DFT results

a-InGaZnO4 model prepared by cooling at 3 K/ps, O atom (bonded to 2 In and 2 Zn; 3.31 Å from the defect) at interstitial H (charge -1; as H on metal; nearest metals Ga at 1.6 Å, In at 2.1 Å, Zn at 2.6 Å, Zn at 3.2 Å and Zn at 3.3 Å) | DFT-r2SCAN (remark: such values missed their lab check; a learned potential made the glass; usually not the lowest form at this charge; includes a lasting rearrangement of the glass) | ¹⁷O quadrupolar coupling constant C_Q 3.11 MHz | asymmetry parameter η of the electric field gradient tensor 0.67
In-Ga-Zn oxide (amorphous, 4:1:1 metal atomic ratio), O atom (bonded to 3 In and 1 Zn; 2.82 Å from the defect) at an O vacancy holding one H (charge -1; as H on metal; the missing O was bonded to 1 In and 2 Ga; nearest metals Zn at 1.7 Å, In at 1.8 Å, In at 2.3 Å, In at 2.4 Å and Ga at 3.5 Å) | HSE06 on r2SCAN geometries (remark: such values missed their lab check; a learned potential made the glass; metals trap two of the electrons, and in HSE06 such forms are almost never as stable as charge +1) | ¹⁷O quadrupolar coupling constant C_Q 4.12 MHz
amorphous In-Ga-Zn oxide (In:Ga:Zn = 1:1:2), O atom (of a hydroxyl; neighbours Zn at 1.93 Å (which has 4 O), Zn at 2.05 Å (5 O), Zn at 2.06 Å (4 O); H at 0.984 Å; 0.98 Å from the defect) at interstitial H (charge +1; as a hydroxyl; nearest metals Zn at 2.3 Å, Zn at 2.6 Å, Zn at 2.6 Å, In at 2.7 Å and In at 2.8 Å) | HSE06 on r2SCAN geometries (remark: such values missed their lab check; a learned potential made the glass) | ¹⁷O quadrupolar coupling constant C_Q -5.22 MHz | asymmetry parameter η of the electric field gradient tensor 0.35
indium zinc oxide (amorphous, 1 In per 1 Zn), O atom (bonded to 2 In and 2 Zn at 2.02 to 2.17 Å), quenched structure 1, no defects | HSE06 on r2SCAN geometries (remark: such values missed their lab check; a learned potential made the glass) | ¹⁷O quadrupolar coupling constant C_Q -2.76 MHz